First-principles data

Q: What does WC give for Ni2In-type CaH2 (starting from the Cmcm structure) (remark: doubtful: it includes the strain energy of another functional's geometry)?
A: The total energy with respect to the Pnma structure is 44.51 meV atom⁻¹.

Task: estimate the r²SCAN+rVV10 result for LaYO3 [P21/m].
Answer: total energy with respect to the Pnma structure 108.2 meV atom⁻¹

Task: estimate the SCAN+rVV10 result for YScO3 [P6_3/mmc].
Answer: total energy with respect to the Pnma structure 31.51 meV atom⁻¹

Q: What does RPA@r²SCAN give for fluorite-type SnO2 [Fm-3m]?
A: The total energy with respect to the Pnma structure is 107.2 meV atom⁻¹.

Task: estimate the PET-OMat-S (machine-learned potential) result for AgTlTe [P4/nmm].
Answer: total energy with respect to the Pnma structure 0.98 meV atom⁻¹